DFT results

We ran the RPA on a second structure type (on r2SCAN's orbitals) on MnCN2 in R-3m and found that its RPA relative energy of the chalcopyrite phase is 447 meV/atom and its unsigned energy difference vs. the chalcopyrite structure (RPA) is 447 meV/atom.